DFT results

| Crystal | Symmetry | System | Theory | Remark | Result |
|---|---|---|---|---|---|
| TiAl | P4/mmm | L10 structure, in uniaxial strain normal to (100), lateral lattice held | DFT-r2SCAN | run without spin, though a magnetic state lies lower at the highest stress | volume change (at 18% tensile strain) 18.0 % |
| tetragonal Al₃Nb | No. 139 | D0₂₂, equal biaxial tensile strain within the (110) plane, zero stress along the plane normal | DFT-r2SCAN | - | volume change (at 0.8% biaxial strain) 1.4 %; volume change (at 2% biaxial strain) 3.5 %; volume change (at 4% biaxial strain) 7.2 %; volume change (at 6% biaxial strain) 11.0 %; volume change (at 8% biaxial strain) 14.8 %; volume change (at 10% biaxial strain) 18.7 % |
| cubic NbN | No. 225 | pulled along [111] under a steady isostatic pressure of 8 GPa, otherwise free to deform, stress and strain zeroed after pressurization | DFT-r2SCAN | in r2SCAN the structure is unstable, or nearly so, even before it's strained | volume change (at 1% tensile strain) 0.2 %; volume change (at 2.5% tensile strain) 0.4 %; volume change (at 5% tensile strain) 1.0 %; volume change (at 7.5% tensile strain) 1.5 %; volume change (at 10% tensile strain) 1.9 %; volume change (at 10.6% tensile strain) 2.0 % |
| TiN | No. 225 | ordered alloy with Ir substituting for 1 of 8 Ti atoms, neutral Ti7IrN8 cell of symmetry Fm-3m, in tension along [100], other stresses relaxed | DFT-r2SCAN | - | volume change (at 1% tensile strain) 0.4 %; volume change (at 1.75% tensile strain) 0.7 %; volume change (at 2.5% tensile strain) 0.9 %; volume change (at 5% tensile strain) 2.0 %; volume change (at 7.5% tensile strain) 3.2 %; volume change (at 10% tensile strain) 4.7 % |
| cubic AlP | No. 216 | fully relaxed (111)[11-2] shear deformation | DFT-r2SCAN | - | volume change (at 42% shear strain) -7.0 %; volume change (at 45.5% shear strain) -8.4 %; volume change (at 49% shear strain) -10.0 % |
| cubic Mo₃Si | No. 223 | structure type Cr₃Si, tensile axis ∥ [100], other σ_ij = 0 | DFT-r2SCAN | - | volume change (at 1% tensile strain) 0.5 %; volume change (at 2.5% tensile strain) 1.4 %; volume change (at 5% tensile strain) 2.8 %; volume change (at 7.5% tensile strain) 4.2 %; volume change (at 10% tensile strain) 5.7 %; volume change (at 12.5% tensile strain) 7.2 % |
| W | No. 229 | ordered alloy with In substituting for 1 of 16 W atoms, charge-neutral W₁₅In cell with Pm-3m symmetry, uniaxial tensile loading along [100], all other stress components relaxed to zero | DFT-r2SCAN | - | volume change (at 15% tensile strain) 4.2 %; volume change (at 17.5% tensile strain) 4.5 %; volume change (at 18.1% tensile strain) 4.5 %; volume change (at 18.8% tensile strain) 4.5 %; volume change (at 19.4% tensile strain) 4.5 %; volume change (at 20% tensile strain) 4.3 % |
| cubic InAs | No. 216 | fully relaxed (001)[110] shear deformation | DFT-r2SCAN | - | volume change (at 1.4% shear strain) 0.0 %; volume change (at 3.5% shear strain) 0.0 %; volume change (at 7% shear strain) 0.0 %; volume change (at 10.5% shear strain) -0.1 %; volume change (at 14% shear strain) -0.1 %; volume change (at 17.5% shear strain) -0.2 % |
| Cu | No. 225 | ordered alloy with Al substituting for 1 of 16 Cu atoms, neutral Cu₁₅Al cell of space group Im-3m, uniaxial tension along [110], other stress components relaxed | DFT-r2SCAN | - | volume change (at 1% tensile strain) 0.3 %; volume change (at 2.5% tensile strain) 0.7 %; volume change (at 5% tensile strain) 1.2 %; volume change (at 6.2% tensile strain) 1.3 %; volume change (at 6.9% tensile strain) 1.4 %; volume change (at 7.5% tensile strain) 1.4 % |
| tetragonal SiO₂ | No. 92 | α-cristobalite type, uniaxial-stress tension in the [001] direction, remaining stresses relaxed | DFT-r2SCAN | past the peak, where the crystal may have given way; past the first instability in r2SCAN | volume change (at 52.5% tensile strain) 28.2 % |
| cubic CuI | No. 216 | tensile axis ∥ [100], all other σ_ij = 0 | DFT-r2SCAN | - | volume change (at 1% tensile strain) 0.2 %; volume change (at 2.5% tensile strain) 0.5 %; volume change (at 5% tensile strain) 1.0 %; volume change (at 7.5% tensile strain) 1.5 %; volume change (at 10% tensile strain) 2.1 %; volume change (at 12.5% tensile strain) 2.8 % |
| cubic AlCo | No. 221 | tensile axis ∥ [100], all other σ_ij = 0 | DFT-r2SCAN | run without spin, though a magnetic state lies lower at the highest stress; past the first instability in r2SCAN | volume change (at 27.5% tensile strain) 8.8 %; volume change (at 30% tensile strain) 9.7 %; volume change (at 32.5% tensile strain) 10.7 %; volume change (at 35% tensile strain) 11.9 %; volume change (at 37.5% tensile strain) 13.1 %; volume change (at 40% tensile strain) 14.4 % |
| cubic ZrN | No. 225 | pulled along [111] under a steady isostatic pressure of 8 GPa, otherwise free to deform, stress and strain zeroed after pressurization | DFT-r2SCAN | past the first instability in r2SCAN | volume change (at 37.5% tensile strain) 23.9 %; volume change (at 40% tensile strain) 25.8 %; volume change (at 42.5% tensile strain) 27.3 %; volume change (at 45% tensile strain) 28.8 %; volume change (at 47.5% tensile strain) 29.7 % |
| tetragonal Al₃Ta | No. 139 | D0₂₂ structure, P = 4 GPa held constant, shear system (001)[010], other stresses relaxed, stress and strain taken relative to the state at pressure | DFT-r2SCAN | - | volume change (at 21% shear strain) 3.4 % |
| hexagonal WC | No. 187 | WC-type phase, uniaxially strained normal to (0001), no Poisson relaxation | DFT-r2SCAN | past the first instability in r2SCAN | volume change (at 33% tensile strain) 33.0 % |
| Cu3Sn | Pmmn | D0a structure, axes b < c < a, in tension along [100], other stresses relaxed | DFT-r2SCAN | - | volume change (at 1% tensile strain) 0.4 %; volume change (at 2.5% tensile strain) 0.8 %; volume change (at 5% tensile strain) 1.6 %; volume change (at 7.5% tensile strain) 2.2 %; volume change (at 8.8% tensile strain) 2.6 %; volume change (at 10% tensile strain) 2.8 % |